[r²SCAN] indium gallium oxide (amorphous, 1 In per 5 Ga), O atom (bonded to 3 Ga; 3.74 Å from the defect) at an O vacancy with one H 2.8 Å away (charge -1; as H on metal; the missing O was bonded to 3 Ga; the metals nearest to the vacant site are Ga at 1.5 Å, Ga at 1.7 Å, Ga at 2.2 Å, Ga at 3.2 Å and Ga at 3.3 Å) (remark: such values missed their lab check; a learned potential made the glass; metals trap two of the electrons, and in HSE06 such forms are almost never as stable as charge +1; the sign means little, as η is near 1): ¹⁷O quadrupole coupling C_Q (eQV_zz/h) = -1.85 MHz, EFG tensor asymmetry = 0.92
[HSE06 on r2SCAN geometries] gallium zinc oxide (amorphous, 5 Ga per 1 Zn), O atom (bonded to 2 Ga and 1 Zn at 1.82 to 2.03 Å), pristine, quenched model 4 (remark: such values missed their lab check; a learned potential made the glass): ¹⁷O quadrupole coupling C_Q (eQV_zz/h) = 4.31 MHz
[LAK on r2SCAN geometries] amorphous In-Ga-Zn oxide (In:Ga:Zn = 2:1:3), O atom (bonded to 1 In, 1 Ga and 2 Zn; 3.01 Å from the defect) at an O vacancy holding one H (charge -1; as H on metal; the missing O was bonded to 1 In and 3 Zn; nearest metals In at 1.6 Å, Zn at 2.0 Å, Zn at 2.0 Å, Zn at 2.2 Å and Zn at 3.1 Å) (remark: such values missed their lab check; a learned potential made the glass; it may ionize in a larger cell; metals trap two of the electrons, and in HSE06 such forms are almost never as stable as charge +1): ¹⁷O quadrupole coupling C_Q (eQV_zz/h) = 1.98 MHz
[r²SCAN] amorphous oxide with a metal composition of In:Ga:Zn = 3:2:1, O atom (bonded to 1 In, 1 Ga and 1 Zn at 1.82 to 2.14 Å) (the lower in coupling of 2 such), pristine, quenched model 6 (remark: such values missed their lab check; a learned potential made the glass): ¹⁷O quadrupole coupling C_Q (eQV_zz/h) = 4.57 MHz, EFG tensor asymmetry = 0.55